DFT results

| crystal | space group | system | functional | optical reflectance for 589 nm light [%] | index of refraction at 589 nm | optical extinction coefficient at a wavelength of 589 nm | index of refraction at 193 nm | optical extinction coefficient at a wavelength of 193 nm |
|---|---|---|---|---|---|---|---|---|
| cubic LaInO3 | - | - | mBJ | 15.30 | 2.283 | 0.069 | 2.329 | 1.460 |
| Bi2Ir2O7 | Fd-3m | +1.5% biaxial strain in the (111) plane | AM05 | 18.48 | 2.451 | 0.343 | 1.708 | 1.611 |
| CuAl3In2Se8 | P-4 | - | evGW0@r2SCAN | 21.34 | 2.701 | 0.192 | 2.592 | 1.688 |
| VInO3 (vanadium indium oxide) | P63/mmc, #194 | lattice parameters set to VGaO3 values | DFT (PBEsol) | 13.24 | 2.132 | 0.142 | 2.174 | 0.926 |
| intermetallic Hf4ZrRh | P4/mmm, #123 | uniaxial [001] strain of -0.5% | DFT-LDA | 56.17 | 3.252 | 3.406 | 1.199 | 2.294 |
| SnSi6C3Ge4 | Cm, #8 | uniaxial [100] strain of +0.75% | DFT (PBEsol) | 54.71 | 4.441 | 3.101 | 1.353 | 2.408 |
| PtSbS | P213, #198 | pressurized to 2 GPa | DFT (PBEsol) | 41.82 | 3.632 | 1.875 | 1.912 | 2.255 |
| intermetallic CaIrPd | Imma, #74 | - | DFT (PBEsol) | 61.79 | 2.535 | 3.747 | 1.430 | 1.609 |